CdZn2Se2Te in Cm / DSH+SOC / calculated largest energy gap near the Fermi level 2.096 eV / calculated electronic gap between occupied and empty levels 2.096 eV
tetragonal perovskite strontium hafnium oxide, point defect Rh_Hf, sublattice concentration 1/6 / DFT-HSE06 / calculated largest energy gap near the Fermi level 1.157 eV / calculated electronic gap between occupied and empty levels 0.951 eV / M_tot per cell 1 μB / largest local magnetic moment (spin contribution) 0.749 μB [lab value: undoped SrHfO3 (cubic perovskite, Pm-3m): band gap 6.1 eV]